Calculated properties

1. layer-doped antipolar Pbca HfO2 (6.25% Si on a cation basis, filling in turn neighboring cation planes whose normal is the polar phase's b axis), no applied stress or strain, modeled with a Hf30Si2O64 cell: r²SCAN+rVV10 effective coordination number of Si 4.8, mean bond length at Si sites 1.766 Å, effective coordination number of Hf 6.8, mean bond length at Hf sites 2.129 Å, effective coordination number of O 3.2, mean bond length at O sites 2.086 Å
2. tetragonal (P42/nmc) Hf0.5Zr0.5O2 with Si on 6.25% of the cation sites, clamped to the polar phase's (001) plane at 0% biaxial strain, in its own lowest orientation, one quasi-random Hf15Zr15Si2O64 cell: r²SCAN+rVV10 (remark: the tetragonal cell is distorted, and is tetragonal only on average) effective coordination number of Si 4.0, mean bond length at Si sites 1.667 Å, effective coordination number of Hf 6.1, mean bond length at Hf sites 2.110 Å, effective coordination number of Zr 6.5, mean bond length at Zr sites 2.142 Å
3. tetragonal (P42/nmc) ZrO2 with Si on 6.25% of the cation sites, clamped to the polar phase's (001) plane at -1% biaxial strain, in its own lowest orientation, one quasi-random Zr30Si2O64 cell: r²SCAN+rVV10 (remark: the tetragonal cell is distorted, and is tetragonal only on average) effective coordination number of Si 4.0, mean bond length at Si sites 1.669 Å, effective coordination number of Zr 6.4, mean bond length at Zr sites 2.132 Å, effective coordination number of O 3.0, mean bond length at O sites 2.074 Å
4. antipolar orthorhombic (Pbca) ZrO2 with Si on 12.5% of the cation sites, with the dopants clustered on neighbouring sites, stress-free, Zr28Si4O64 cell: r²SCAN+rVV10 effective coordination number of Si 4.9, mean bond length at Si sites 1.744 Å, effective coordination number of Zr 6.6, mean bond length at Zr sites 2.143 Å, effective coordination number of O 2.9, mean bond length at O sites 2.050 Å